Task: estimate the r2SCAN result for monoclinic Mg2TaPd8 (#12).
Answer: Mg-site Vzz -0.40 ×10²¹ V/m², η of the EFG at Mg 0.56, abs(CQ) for Mg 1.93 MHz, max. NQR freq. (Mg) 0.549 MHz, Ta-site Vzz 3.62 ×10²¹ V/m² and η of the EFG at Ta 0.42

Q: What does r2SCAN give for monoclinic Ti6Ir5Ge (#12)?
A: The Ge-site Vzz is -12.3 ×10²¹ V/m², the η of the EFG at Ge is 0.14, the abs(CQ) for Ge is 58.3 MHz and the max. NQR freq. (Ge) is 9.71 MHz.

Task: estimate the r2SCAN result for hexagonal Ca2LaAl6 (#191).
Answer: Ca-site Vzz -0.13 ×10²¹ V/m², η of the EFG at Ca 0.00, abs(CQ) for Ca 0.126 MHz, max. NQR freq. (Ca) 0.027 MHz, La-site Vzz -0.82 ×10²¹ V/m² and η of the EFG at La 0.00

Q: What does r2SCAN give for MgRh2Bi (P4/mmm)?
A: The Bi-site Vzz is -4.02 ×10²¹ V/m², the η of the EFG at Bi is 0.00, the abs(CQ) for Bi is 41.1 MHz and the max. NQR freq. (Bi) is 6.84 MHz.